Calculated properties

Compound, Space group, Theory, Magnetic moment per atom [μB/atom]
Li4CuTeO6, #5, r2SCAN+U, 0.00
NbFeB3, #63, r2SCAN, 0.00
RbPuF5, #15, r2SCAN, 0.57
MnSn2(BO3)2, #12, r2SCAN+U+rVV10, 0.00
V6MnGa, #200, r2SCAN, 0.02
Cs3NpPu3Te8, #166, r2SCAN+rVV10, 1.20
ScCoRuSn, F-43m, r2SCAN, 0.00
CrCo3Ni2, #12, r2SCAN, 0.48
Ce3NiS6, #36, r2SCAN, 0.00
Li4OsTcO6, #5, r2SCAN, 0.00
Pu2Cl2F3, #12, r2SCAN+U, 0.00
MnFe2I6Br2, #147, r2SCAN+U+rVV10, 0.00
Ti5Fe4Ag, #123, r2SCAN, 0.00
Ba4Mn3AmO12, #166, r2SCAN+U, 0.00
BaFePuO6, #163, r2SCAN+U, 0.67
Rb2Co2NpS4, #12, r2SCAN, 0.11